Computed values

TaRu₂In (Fm-3m, No. 225), (110)-oriented surface, 8.9-Å-thick slab by DFT (r2SCAN) -> work function φ 4.5 eV
ordered In₀.₆Al₀.₄As₀.₂Sb₀.₈ (C2, No. 5), (100)-oriented surface, 14.9-Å-thick slab by DFT (LDA) (remark: doubtful: it includes the strain energy of another functional's geometry) -> E_surf 0.8 J/m²
Ti₆CoCu₅ (C2/m, No. 12) by DFT (LDA) -> N(E) within ~0.4 eV of EF 1.188 states/eV per atom, largest local magnetic moment (spin contribution) 0.002 μ_B
TeO3 (R-3c), Be substituting for Te, 1 in 8 by optB88-vdW (remark: doubtful: it includes the strain energy of another functional's geometry) -> ΔE_sub 3.7 eV
MoPd₂ (R-3m, No. 166) by rVV10 -> N(E) within ~0.2 eV of EF 1.117 states/eV per atom, mean Fermi speed 3.941 10⁵ m/s
Sc4Cu2ZnAl (R-3m), (11-20) surface, 11.6 Å film by hybrid DFT (HSE06) -> N(E) within ~0.2 eV of EF 0.579 states/eV per atom
Pt3Cu16Au2Zn3 (P1), close pair by rev-vdW-DF2 (remark: doubtful: it includes the strain energy of another functional's geometry) -> defect pairing energy (negative when pairing is favourable) 0.043 eV
ordered Ta₀.₅Nb₂.₅W (I4/mmm, No. 139), (100)-oriented surface, 11.4-Å-thick slab by DFT (PBEsol) -> calculated energy gap 0.0 eV